Calculations on a (001)-oriented TmFe2Al surface [Pmma, #51] with r2SCAN (remark: on (001), next to Al and Tm) yield a H2O dissociated-state energy with the fragments next to each other (r2SCAN meta-GGA) of -2.68 eV. Calculations on a (114)-oriented ScMn2Ga5 surface [I4/mmm, #139] with r2SCAN (remark: on (114), next to Ga and Sc) yield a H2O dissociated-state energy with the fragments next to each other (r2SCAN meta-GGA) of -1.07 eV. With r2SCAN, we obtain for a (001)-oriented La3CoSn7 surface [Amm2, #38] (remark: on the La side of (001), next to La) a H2O dissociated-state energy with the fragments next to each other (r2SCAN meta-GGA) of -2.05 eV. With r2SCAN, we obtain for the (001) surface of LiZrGe [P4/nmm] (remark: on (001), O next to Li, H to Ge and Zr) a H2O dissociated-state energy with the fragments next to each other (r2SCAN meta-GGA) of -1.67 eV. Calculations on a (001)-oriented SmCo4Sn6 surface [I-42m, #121] with r2SCAN (remark: on (001), O next to Sm and Sn, H to Co and Sm) yield a H2O dissociated-state energy with the fragments next to each other (r2SCAN meta-GGA) of -1.24 eV.